First-principles data

Within transition-state theory on optB88-vdW//r2SCAN+rVV10, the reaction MoCl5 → MoCl4* + Cl* at a full inhibitor layer of hexanethiol (bound by HexSH → C6H13S* + ½ H2; 6.1 per nm²) on bare W(110) (1.48 nm² cell, gas at 10 Pa) (remark: not checked against measurements; each molecule is taken to wait as the bound ion; from a constrained structure, not a true saddle; the adsorbed precursor is ionized, so this holds only at about one per cell; the inhibitors move aside, over an unknown barrier; the top may be a constrained point on the way into the layer; with estimated vibrations) is found to have an Arrhenius activation energy of the reaction from the adsorbed state at 400 °C of 3.99 eV and a log10[k(400 °C)/s⁻¹] for the adsorbed precursor state reacting of -17.7. atomic H on the Ir(111) surface (1.7 H atoms/nm², most stable site) was studied in rev-vdW-DF2 (remark: this method missed its lab check on pure metals), where its ΔE_H = E(H*) − E(*) − ½ E(H2, gas) equals -0.48 eV. Fe_4 on clean monoclinic HfO2(-111) (most favorable adsorption geometry found, cluster unreacted with the surface) was studied in PBEsol (remark: the same calculation in r2SCAN+rVV10 missed its lab check), where its ΔE per atom relative to bulk metal equals 2.02 eV, its binding energy per atom relative to free atoms (positive = bound) equals 3.64 eV and its ΔE of fission into supported clusters of size 2 and 2 equals 2.48 eV. a single Al adatom on Si(100)-(2×1), with one H on each dimer atom was studied in PBEsol (remark: the same calculation in r2SCAN+rVV10 missed its lab check on barriers), where its lowest-barrier direction's hop activation energy equals 0.099 eV and its hopping diffusion barrier E_hop along the next-easiest direction after the easiest equals 0.524 eV. Within r2SCAN-D4 on a saddle from the learned potential OrbMol-v2, the gas-phase oxidative addition IrCp(CO) + CH4 → IrH(CH3)Cp(CO) (remark: not checked against measurements; DFT didn't confirm this saddle; strong spin-orbit coupling is left out) is found to have a transition-state energy without ZPE or thermal corrections vs. the free reactants (singlet route, step 2 of 2) of -56.4 kJ/mol. 6 ML MoSe2 with layer sequence (AbA)(BcB)(CaC)(AbA)(BcB)(CaC) (atomic planes listed from the bottom, A/B/C for anions and a/b/c for cations) was studied in LDA (remark: not checked against measurements; the LDA lacks long-range dispersion), where its interlayer binding energy per van der Waals gap equals 12.84 meV Å⁻². the gas-phase dissociation SiMe3(acac)⁺ (in loosely held pieces) → SiMe3⁺ + acac (acac: acetylacetonato) was studied in ωB97M-V//ωB97X-D3(BJ) (remark: not checked against measurements), where its dissociation energy at 0 K equals 3.14 eV. the reaction Mo(Cp)* + O* → Mo(cyclo[CCHCHCHCH])* + OH* on Mo(110) was studied in harmonic transition-state theory on r2SCAN+rVV10//rev-vdW-DF2 (remark: the same calculation in rev-vdW-DF2 missed its lab check on barriers; the barrier may be far too high, as the path may not begin at the reactant's lowest pose), where its log10 of the forward rate constant in s⁻¹ at 200 °C, per site at unit coverages equals -3.0, its log10 of the forward rate constant in s⁻¹ at 300 °C, per site at unit coverages equals -0.2, its log10 of the forward rate constant in s⁻¹ at 400 °C, per site at unit coverages equals 1.8 and its lg(k_rev/s⁻¹) at 300 °C, site-normalised, unit coverages equals 6.8. Within HISS, boron replacing silicon complexed with a silicon vacancy in 4H-SiC (hh configuration (hexagonal Si site + hexagonal Si site), total magnetic moment 1 μB for q = 0 and 0 μB for q = -1) (remark: the same atoms are lower as another defect; may be a broken-symmetry spin state; the spin is unsure; such values missed their lab check) is found to have an Eem for electron capture at q = 0 (vertical, if radiative) of 1.58 eV, a vertical optical ionization energy, electron to the conduction band, initial charge state -1 of 3.04 eV, a photon energy of vertical emission on hole capture at charge -1, if radiative of 0.64 eV and a vertical photoionization energy for hole emission from charge state 0 of 2.10 eV. Within r²SCAN, a Ga atom (neighbours O at 1.84, 1.84, 1.87 and 1.87 Å; nearest metal Zn at 2.86 Å; 3.72 Å from the defect) at interstitial H (charge +1; as a hydroxyl; nearest metals Zn at 2.3 Å, Zn at 2.3 Å, Zn at 2.5 Å, In at 2.6 Å and In at 2.7 Å) in amorphous In-Ga-Zn oxide (In:Ga:Zn = 3:1:2) (remark: such values missed their lab check; a learned potential made the glass) is found to have a C_Q(⁷¹Ga) of 10.9 MHz and a quadrupole asymmetry parameter η of 0.31. atomic F adsorbed on AlN(0001), with three F for every four top Al atoms (coverage 1.00 per nm²) was studied in r2SCAN+rVV10 (remark: the slab has an unscreened polarization field; a bond of the surface opens), where its deformation energy of the substrate equals 2.98 eV, its adsorbate-surface interaction energy relative to the deformed fragments equals -6.05 eV, its non-local van der Waals contribution to the adsorption energy equals -0.10 eV, its zero-point energy change upon adsorption (ΔZPE) equals 0.05 eV and its highest-frequency harmonic mode of the adsorbate equals 464 cm-1. a single Mo adatom on two layers of pseudomorphic Co on Cu(100) was studied in PBEsol (remark: the same calculation in r2SCAN+rVV10 missed its lab check on metal adatoms; functionals disagree on its spin; the added element's arrangement is assumed), where its ΔE_ads from the free atom (negative = exothermic) equals -5.257 eV. Within LAK on r2SCAN geometries, a Ga atom (bonded to 4 O; 3.59 Å from the defect) at interstitial H (charge -1; as a hydroxyl; nearest metals Zn at 2.3 Å, Zn at 2.4 Å, Ga at 2.5 Å, Ga at 2.6 Å and In at 2.6 Å) in amorphous oxide with a metal composition of In:Ga:Zn = 3:1:1 (remark: such values missed their lab check; a learned potential made the glass; it may ionize in a larger cell; metals trap two of the electrons, and in HSE06 such forms are almost never as stable as charge +1) is found to have a C_Q(⁷¹Ga) of -22.9 MHz. Within r²SCAN, tetragonal Li4RhH4 (I4/m, No. 87) (r2SCAN-relaxed structure) is found to have a ρλ along the a axis at constant λ of 25.2 ×10⁻¹⁶ Ω m², a c-axis ρ₀λ figure of merit in the constant-mean-free-path approximation of 14.8 ×10⁻¹⁶ Ω m² and a resistivity-mean free path product ρλ in the constant-λ approximation (from the orientationally averaged conductivity) of 20.4 ×10⁻¹⁶ Ω m². Within r2SCAN-D4//ωB97X-D3(BJ), the gas-phase ligand exchange SiCl4 + Zn(C2H5)2 → SiCl3CH2CH3 + Zn(C2H5)Cl (remark: not checked against measurements) is found to have an enthalpy change of the reaction at 298 K of -101.5 kJ/mol. Within r²SCAN, the fcc Ir(111) / D022 Al3Ti(112) junction (bottom layer named first, 13:3 surface-cell coincidence, residual strain ≤ 2.3%, close-packed rows at 21° to those of the preceding crystal) (remark: this method missed its lab check; an idealized interface; it has moments that may be an artifact) is found to have a Wad of the Ir/Al3Ti interface with Ir below of 4.38 J/m2. Within LDA, the polar Pca2₁ phase of Hf0.5Zr0.5O2 with 12.5 cat.% Al and 12.5 cat.% Ta (unstressed, one Hf12Zr12Al4Ta4O64 special quasi-random structure, single-domain, long axis labelled 1, positive 3 along the polarization relative to the fluorite parent phase) (remark: not checked against measurements; functionals disagree widely) is found to have a piezoelectric tensor component e33 of -1.50 C/m². the gas-phase reaction Rh(iPr-amd)(CO)2 + H2 → RhH(CO)2 + HiPr-amd (iPr-amd: N,N'-diisopropylacetamidinato) was studied in transition-state theory on r2SCAN-D4//PBE0-D3(BJ) (remark: not checked against measurements; the saddle lies below the separated products; oxidative addition wasn't searched), where its log10(k′/s⁻¹), with k′ the pseudo-first-order rate constant at 100 Pa co-reactant and 200 °C equals -5.2, its log10(k′/s⁻¹), with k′ the pseudo-first-order rate constant at 100 Pa co-reactant and 300 °C equals -3.6 and its log10(k′/s⁻¹), with k′ the pseudo-first-order rate constant at 100 Pa co-reactant and 400 °C equals -2.5. Within LC-ωPBE-D3(BJ)/SMD//B3LYP-D4, the aqueous cleavage of the Si-Si bond of SiH(SiH3)2-SiH3 (a cluster model of silicon) by HF with H3O⁺ (3 further explicit waters, etchant at 1 mol/L, its parts already together, associative path) (remark: this method missed its lab check) is found to have a Gibbs free energy of the reactant complex relative to the separated reactants at 25 °C of 30.1 kJ/mol, a ΔG(separated reactants → TS1) for Si-F formation with 4 H transfers at 25 °C of 143.5 kJ/mol, a free energy of the adduct intermediate relative to the isolated reactants at 25 °C of 148.5 kJ/mol, a TS2 free energy referenced to the infinitely separated reactants (Si–Si bond rupture and H transfer, 25 °C) of 162.4 kJ/mol and a relative Gibbs energy of the post-reaction complex (25 °C, separated reactants as zero) of -16.7 kJ/mol. the gas-phase bond fission of SiOCl2 yielding SiCl2 + O was studied in r2SCAN-D4//ωB97X-D3(BJ) (remark: not checked against measurements), where its dissociation energy at 0 K equals 5.63 eV. The removal of one surface atom as SiBr(g) on Si0.5Ge0.5(100)-(2×1), with one H on each dimer atom, after replacing 3.3 H per nm² by Br (1.23 nm² cell) was studied in rev-vdW-DF2//r2SCAN+rVV10 (remark: not checked against measurements; an upper bound; one random arrangement of the alloy), where its removal energy at the easiest site found, with any ligands taken from the surface equals 5.17 eV. Within ωB97M-V//r2SCAN+rVV10, the reaction Al* + 3 F* + 2 C2H6(g) → Al vacancy + AlF(C2H5)2(g) + 2 HF(g) at a top Al atom (originally bonded to 2 O and 2 F) on amorphous Al2O3 with 7.2 F per nm² (1.11 nm² cell) (remark: r2SCAN+rVV10 missed its lab check on which materials etch; one patch of a glass that a learned potential made; the surface is metastable, as it has a lower form) is found to have an overall reaction energy per atom removed of 7.04 eV. Within r2SCAN+rVV10, a single Pd adatom on free-standing pristine monolayer 1H-MoS2 under 6% biaxial tensile strain (remark: not checked against measurements; assumes that the spin changes freely) is found to have a cross-layer diffusion barrier starting at the landing site of 2.22 eV. gaseous BMe2(OAc)⁺ (doublet, cation of: (acetato)dimethylborane) was studied in ωB97X-D3(BJ), where its zero-point energy equals 3.479 eV. the gas-phase dissociative electron attachment e⁻ + SiH2(thf) → SiH2⁻ + THF (thf: tetrahydrofuran) was studied in PBE0-D3(BJ)//ωB97X-D3(BJ) (remark: not checked against measurements), where its thermochemical onset at 0 K equals -0.25 eV. Within r2SCAN+rVV10, the reaction Si-Si + H2O → Si-OH + H-Si of one molecule with one Si-Si bond in glassy SiO_x at x = 1.75 (Si40O70 structural model) (at one 2.32 Å bond picked for a low transition state and as typical, with the attacked Si bonded to 3 O and 1 Si, and the leaving Si to 3 O and 1 Si at angles of 103°, 111° and 119° to the bond, at the transition state) (remark: the glass is a bond-switching model; other bonds change too) is found to have an imaginary-mode wavenumber with the rest of the host held rigid of 1131 cm-1, a Si(attacked)–Si(leaving) distance of 2.64 angstrom, a distance between the attacked Si and the O of the molecule of 1.84 angstrom, a d(O_molecule–H_transferred) of 1.31 angstrom and a distance between the leaving Si and the transferred H of 1.72 angstrom. Within rev-vdW-DF2, the N_Si defect in the topmost plane of the Si-terminated (011) surface of IrSi (lattice parameters b < a < c) is found to have a height of the nitrogen atom over the uppermost atoms of the pristine surface of 0.16 angstrom, an off-site displacement of N of 0.69 angstrom, a distance between N and the closest Ir atom of 1.88 angstrom, a partial charge on N from Bader analysis of -0.66 e and a maximal displacement magnitude among host atoms of 0.26 angstrom. Within r2SCAN-D4//PBE0-D3(BJ), the gas-phase reaction Ti(OtBu)4 + H2O → Ti(OH)(OtBu)3 + tBuOH (remark: not checked against measurements; the saddle lies below the separated products; the barrier from the reactants' complex may be much higher) is found to have an enthalpy of activation at 298 K (one step, relative to separated reactants) of 14.0 kJ/mol. the reaction AlH(CH3)2F* → AlH(CH3)2* + F* on Al-terminated γ-TiAl(110) was studied in rev-vdW-DF2, where its Al-F bond length in the transition state (breaking bond) equals 3.39 angstrom, its absolute value of the transition-state imaginary frequency, frozen slab equals 83 cm-1, its net atomic Bader charges summed over the adsorbate in the transition state equals -1.88 e and its ZPE difference between transition state and initial state equals -0.02 eV. A Hf atom (in C4H12HfN2; bonded to 2 N, and to 3 O of the surface) of the adsorbed product of the step O-H* + O-Hf(NMe2)3* → (O)2Hf(NMe2)2* + HNMe2 (earlier: Hf(NMe2)4 binds at O-H and loses NMe2 as HNMe2) on hydroxyl-terminated hexagonal La2O3(0001) with a surface OH density of 10.0 nm⁻² (coverage 0.83 × 10¹⁴ cm⁻²) was studied in PBEsol ΔSCF on r2SCAN+rVV10 geometries (remark: its lab check passed, but had no case like this; one of several forms of this termination; the surface is metastable, as it has a lower form; its calibration, in a metal, may not carry over; the product may have lower forms; a little less sure, as it converged slowly; less sure for a transition metal in a compound), where its Hf 4f7/2 core-level binding energy (CLBE, from the surface's pre-adsorption vacuum level, aligned to one measured peak) equals 18.20 eV. the reaction HI* → H* + I* on Al/Ni-terminated NiAl(110) precovered with 4.3 I per nm² (supercell area of 0.94 nm²) was studied in optB88-vdW//rev-vdW-DF2 (remark: not checked against measurements), where its surface reaction energy ΔE, each adsorbate in its own cell equals -1.05 eV. tetragonal (P42/nmc) ZrO2 with Ti on 6.25% of the cation sites (clamped to the polar phase's (001) plane at -2% biaxial strain, in its own lowest orientation, one quasi-random Zr30Ti2O64 cell) was studied in r2SCAN+rVV10 (remark: this method missed its lab check), where its average low-frequency dielectric constant at constant strain equals 41.4, its mechanically clamped static dielectric constant in the film's thickness direction, with the fourfold axis in that direction equals 18.6, its minimum principal value of the static relative permittivity tensor at fixed strain equals 18.6, its intermediate principal static dielectric constant (strain-clamped) equals 48.1 and its largest principal static dielectric constant at fixed strain equals 57.6.